DFT (LDA) run on parallel bilayer of Sb2Te3 in AbCaB AbCaB stacking, stacking sequence read from the bottom up, capital letters denote anions (remark: not checked against measurements) finished: energy relative to AbCaB CaBcA stacking = 75.59 meV per unit cell, interlayer distance between facing atomic planes = 2.902 Å, rigid-layer shear (C) mode frequency = 10.8 cm-1, layer-breathing mode (LBM) frequency for rigid layers = 24.0 cm-1